Simulation summary

formula	symmetry	case	method	result
KBaSb	P63/mmc	-	DFT-r2SCAN	length of lattice vector a 6.031 angstrom; unit cell dimension c 7.447 angstrom
tetragonal CoSiY	P4/nmm	Y-site Hf (Hf_Y), 1/8 substitution	SG4	substitution energy 0.19 eV
trigonal CdMg2O8Zn5	P3m1	-	DD-r²SCANH	calculated maximum gap around the Fermi energy 2.497 eV; calculated ε(lowest unoccupied) − ε(highest occupied) 2.497 eV
orthorhombic MgNiO3(001) surface	Pnma	t_film = 9.7 Å	DFT-r2SCAN	valence band maximum below the vacuum level 6.32 eV